Computed values

We ran r2SCAN with semicore states on a Ga atom (bonded to 4 O at 1.83 to 1.90 Å) in amorphous-phase InGaZnO₄ (sample 1, generated by quenching, no defect introduced) (remark: such values missed their lab check; a learned potential made the glass) and found that its ⁷¹Ga C_Q is -16.8 MHz.